{"compound": "conversion of adsorbed Si2H6 to 2 SiH3 adsorbates on acac/Ru(0001) at a surface ligand density of 2.5 nm⁻²", "system": "1.59 nm² cell, acac: acetylacetonate", "method": "RPBE//rev-vdW-DF2", "remark": "any barrier to entering the layer is left out; the top lies below the separated reactants or products", "energy of the activated complex relative to the reactant in the gas phase [eV]": -2.80}
{"compound": "bixbyite In2O3", "space_group": "Ia-3", "system": "Se on O's site, charge +4, Se relaxed off the site, like an interstitial beside a vacancy, no free-carrier scattering, 1e20 defects/cm³", "method": "PBEsol (partly with r2SCAN force constants) + T-matrix and Boltzmann transport", "remark": "the same calculation in r2SCAN missed its lab check on dopants that give free carriers", "phonon thermal conductivity at 300 K with the defect's mass mismatch but unchanged force constants [W/m-K]": 12.4}
{"compound": "amorphous In-Zn oxide (In:Zn = 2:1)", "system": "O atom (bonded to 4 In; 3.71 Å from the defect) at an O vacancy holding two H (charge +2; as one H on metal and a hydroxyl; the missing O was bonded to 2 In and 2 Zn; nearest metals Zn at 2.2 Å, In at 2.2 Å, Zn at 2.3 Å, In at 2.6 Å and In at 2.9 Å)", "method": "HSE06 on r2SCAN geometries", "remark": "such values missed their lab check; a learned potential made the glass; includes a lasting rearrangement of the glass", "electric quadrupole coupling constant C_Q of the O-17 nucleus [MHz]": 2.37}
{"compound": "MgO (magnesium oxide)", "system": "N incorporated on the O sublattice neighboring Li incorporated on the Mg sublattice, charge +3, spin 1/2, about Cs symmetry, nucleus: Mg with 6 O at 2.03 to 2.38 Å, 3.3 Å from the atom with the most spin, mean of 2 alike", "method": "r2SCAN on HSE06 geometries", "e²qQ/h for ²⁵Mg [MHz]": 7.64, "net unpaired spin inside the atomic Voronoi polyhedron [electrons]": 0.003}
{"compound": "a-InGaO (In:Ga = 1:2)", "system": "Ga atom (bonded to 4 O; 3.01 Å from the defect) at interstitial H (charge -1; as H on metal; nearest metals Ga at 1.5 Å, Ga at 2.5 Å, Ga at 3.0 Å, Ga at 3.1 Å and Ga at 3.3 Å)", "method": "LAK on r2SCAN geometries", "remark": "such values missed their lab check; a learned potential made the glass; usually not the lowest form at this charge; the sign means little, as η is near 1", "quadrupole interaction constant C_Q of the ⁷¹Ga nucleus [MHz]": 20.4}
{"compound": "silicon vacancy with 3 added hydrogen atoms near the interface of Si2N2O on silicon(001)", "system": "3.5 Å into the Si from interface 1", "method": "r²SCAN", "remark": "one site in one model; shallow levels aren't counted; includes a wider rearrangement of the stack; a broken-symmetry spin state", "stable defect charge at EF − EV = 0, with EV that of Si [e]": 1, "stable charge state at the Si CBM [e]": 0.00}
{"compound": "pristine NiAl(110)", "system": "ordered monolayer of the phosphonic acid C12H24F3O3P (R-PO(OH)2 → RPO3H* + ½ H2, R = 12,12,12-trifluorododecyl), 2.89 molecules per nm², 1 per cell", "method": "r2SCAN+rVV10 on rev-vdW-DF2 geometries", "remark": "not checked against measurements", "energy of reaction per attached molecule starting from the unfunctionalised substrate and the gas (negative if downhill) [eV]": -3.35, "work function of the bare surface [eV]": 4.88}
{"compound": "a-InGaZnO (In:Ga:Zn = 2:3:1)", "system": "In atom (with a share of the trapped electrons; neighbours O at 2.17, 2.21, 2.23 and 2.28 Å; nearest metal In at 2.85 Å; 1.71 Å from the defect) at an O vacancy (charge 0; the missing O was bonded to 3 In and 1 Ga; nearest metals In at 1.7 Å, In at 2.3 Å, Ga at 2.5 Å, Ga at 2.8 Å and In at 2.8 Å)", "method": "r²SCAN", "remark": "a learned potential made the glass", "Δns in the atomic sphere relative to the same atom without the defect": 0.16}
{"compound": "pseudomorphic Al0.25Ga0.75N on GaN(0001)", "system": "N atom (bonded to 3 Ga at 1.87 to 2.02 Å and 1 Al at 1.91 Å; 3.2 Å from the defect's centre; 1.0 Å into the Al0.25Ga0.75N from the interface at the Ga face (0001) of GaN) at an N vacancy (charge +3; 1.0 Å into the Al0.25Ga0.75N from the interface at the Ga face (0001) of GaN) in a stack", "method": "HSE06", "remark": "one small model of the interface; the alloy is an ordered stand-in", "ground-state intrinsic atomic orbital (IAO) charge on the nitrogen atom [e]": -0.89}
{"compound": "wurtzite GaN", "space_group": "P63mc", "system": "Li on Ga's site next to Sc on Ga's site, charge 0, spin 1, about Cs symmetry, nucleus: Ga with 4 N at 1.89 to 1.97 Å, 3.29 Å from the atom with the most spin, mean of 2 alike", "method": "HSE06", "remark": "the isotropic part lacks core polarization", "⁶⁹Ga isotropic hyperfine coupling [MHz]": -8.36, "axial hyperfine coupling constant b of ⁶⁹Ga (with A∥ = a + 2b) [MHz]": 0.37}
{"compound": "surface reaction RhF6_ads → RhF5_ads + F_ads on Rh(111) with 7.9 × 10¹⁴ cm⁻² of preadsorbed CO", "system": "1.01 nm² cell", "method": "r2SCAN+rVV10//rev-vdW-DF2", "remark": "the same calculation in rev-vdW-DF2 missed its lab check on clean surfaces' barriers; the energy of spin polarization is rev-vdW-DF2's; the slab's lower magnetic state isn't used; it binds differently on the clean surface", "coverage-induced shift of the transition-state energy from its clean-surface value, both relative to the gas phase [eV]": 1.50}
{"compound": "Ir", "space_group": "Fm-3m", "system": "Mn-H pair (Mn on Ir's site and interstitial H), 108-site supercell, 1.98 Å apart, sharing 4 host neighbours, H beside 5 Ir", "method": "r²SCAN", "nearest H–Ir separation [angstrom]": 1.95}
{"compound": "nitrogen vacancy near the Al2O3/GaN(0001) interface", "system": "0.9 Å into the GaN from interface 2, the N face, (000-1), of GaN against Al2O3", "method": "HSE06", "remark": "one site in one model; a metastable level; this method missed its lab check", "E(+2/+1) − EV, with EV of GaN [eV]": 0.74}
{"compound": "oxidation of the germanium model compound Ge(OH)3–GeH3 at its Ge–Ge bond by the ClO⁻ anion in water", "system": "3 further explicit waters, etchant at 1 mol/L, an alternative to the lowest path found, multistep oxidation", "method": "ωB97M-V/SMD//B3LYP-D4", "remark": "this method missed its lab check; only the oxidant's O transfer was searched, and its Cl transfer may be much faster; ωB97M-V's barriers for Ge and SiGe are far above those from measured etch rates", "overall free-energy barrier ΔG‡ (25 °C, largest climb from the reactants or any earlier minimum) [kJ/mol]": 82.7}
{"compound": "antipolar orthorhombic Pbca ZrO2 with a lanthanum cation fraction of 12.5% and a compensating oxygen-vacancy concentration of 3.12% of O sites", "system": "clamped to the polar phase's (001) plane at +2% biaxial strain, in its own lowest orientation, one quasi-random Zr28La4O62 cell", "method": "LDA", "remark": "not checked against measurements", "shortest pseudocubic lattice parameter [angstrom]": 5.021, "second-longest pseudocubic lattice parameter [angstrom]": 5.195, "longest pseudocubic lattice constant [angstrom]": 5.308}
{"compound": "rock-salt zirconium nitride", "space_group": "Fm-3m", "system": "Nb incorporated on the Zr sublattice", "method": "PBEsol", "remark": "not checked against measurements", "formation energy relative to the unstrained crystal at -1.5% hydrostatic volume strain [meV]": -70, "formation energy relative to the unstrained crystal at +1.5% hydrostatic volume strain [meV]": 67, "change in defect formation energy at -2% biaxial strain in the (001) plane [meV]": -161, "change in defect formation energy at +2% biaxial strain in the (001) plane [meV]": 138, "formation energy change ΔE_form (uniaxial stress ∥ [100], -1% strain) [meV]": -32, "formation energy change ΔE_form (uniaxial stress ∥ [100], +1% strain) [meV]": 29}
{"compound": "SiC (silicon carbide)", "space_group": "F-43m", "system": "Na interstitial at the C-core 90° Shockley partial dislocation, Burgers vector 1/6⟨112⟩, line along ⟨110⟩, glide plane (111), core structure: glide set, with the double-period reconstruction, one defect per 12.3 Å of line", "method": "r²SCAN", "shortest interatomic distance to Na at the core in charge state +1 [angstrom]": 2.17, "Löwdin atomic charge of Na at the dislocation core (defect charge state +1) [e]": 0.81, "distance r from the core center, most stable site, charge state +1 [angstrom]": 1.7, "ΔV/V (Voronoi) of its most favorable site in the clean core (q = +1) [%]": 3.8}
{"compound": "gaseous AlMe(nPr)", "system": "name: methyl(propyl)aluminium", "method": "binary-encounter-Bethe (BEB) theory on G0W0 levels//ωB97X-D3(BJ)", "remark": "not checked against measurements", "total electron impact ionisation cross-section at 8 eV [Å²]": 0.186, "total electron impact ionisation cross-section at 10 eV [Å²]": 0.668, "total electron impact ionisation cross-section at 12 eV [Å²]": 1.34, "total electron impact ionisation cross-section at 15 eV [Å²]": 3.30, "total electron impact ionisation cross-section at 20 eV [Å²]": 7.13, "total electron impact ionisation cross-section at 30 eV [Å²]": 12.2}
{"compound": "bilayer of GaSe-type GaInTe2 (Te-Ga-In-Te from the bottom) in AbbA BccB stacking", "system": "sites lettered from the bottom, anions in capitals", "method": "optB86b-vdW", "remark": "not checked against measurements", "calculated band gap Eg [eV]": 0.8}
{"compound": "Ge3N4", "space_group": "P63/m", "system": "β-Si3N4-type structure, in tension along [10-10], other stresses relaxed", "method": "r²SCAN", "ε_trans along [0001] at ε_axial = +1% [%]": -0.1, "ε_trans along [0001] at ε_axial = +2.5% [%]": -0.3, "ε_trans along [0001] at ε_axial = +5% [%]": -0.5, "ε_trans along [0001] at ε_axial = +7.5% [%]": -0.7, "ε_trans along [0001] at ε_axial = +10% [%]": -0.8, "ε_trans along [0001] at ε_axial = +12.5% [%]": -1.0}
{"compound": "Al(N(CH3)2)2Cl adsorbed on a (10-11)-oriented, aluminum-terminated Ni2Al3 substrate", "method": "rev-vdW-DF2", "remark": "this method missed its lab check on binding energies", "Gibbs adsorption energy within the harmonic approximation at 200 °C and 10 Pa [eV]": -1.78, "Gibbs adsorption energy within the harmonic approximation at 300 °C and 10 Pa [eV]": -1.46, "Gibbs adsorption energy within the harmonic approximation at 400 °C and 10 Pa [eV]": -1.14}
{"compound": "a-InGaZnO (In:Ga:Zn = 1:3:2)", "system": "O atom (neighbours Ga at 1.84 Å (which has 3 O), Zn at 1.94 Å (4 O), Ga at 2.17 Å (5 O), In at 2.28 Å (5 O); 2.93 Å from the defect) at interstitial H (charge -1; as H on metal; nearest metals Ga at 1.6 Å, Zn at 1.8 Å, Ga at 3.1 Å, In at 3.2 Å and Ga at 3.3 Å)", "method": "r²SCAN", "remark": "not checked against measurements; a learned potential made the glass; usually not the lowest form at this charge; without the cell's charged background, about 0.2 eV higher per unit of positive charge; with the core hole its sign may differ", "initial-state O 1s core-level binding energy shift relative to the O average in the defect-free film [eV]": 0.07, "O 1s BE shift (initial state only, same atom, defective minus pristine) [eV]": 0.52}
{"compound": "unsaturated bond on Si coordinated by two Si atoms and one O atom close to where the HfO2/SiO2 film meets the Si(001) surface (model 2)", "system": "0.5 Å into the Si from interface 1, the upper (001) face of Si against SiO2, total charge 0, reaction: Si• + HF → Si-F + H", "method": "r2SCAN + harmonic transition-state theory", "remark": "one path at one site in one model; the released atom ends up bonded, not free; the reactants have a lower arrangement; only H's modes are counted, with one too many at the saddle; no tunnelling; not checked against measurements", "hydrogen/deuterium rate ratio of the forward reaction at 125 °C": 2.7, "hydrogen/deuterium rate ratio of the forward reaction at 400 °C": 1.7}
{"compound": "InAs (indium arsenide)", "space_group": "F-43m", "system": "under a constant hydrostatic tension of 2 GPa, in tension along [100], other stresses relaxed, stress and strain counted from the hydrostatic state", "method": "r²SCAN", "ε_trans along [010] at ε_axial = +15% [%]": -3.6, "ε_trans along [010] at ε_axial = +17.5% [%]": -4.0, "ε_trans along [010] at ε_axial = +20% [%]": -4.3, "ε_trans along [010] at ε_axial = +22.5% [%]": -4.7, "ε_trans along [010] at ε_axial = +25% [%]": -5.0, "ε_trans along [010] at ε_axial = +27.5% [%]": -5.3}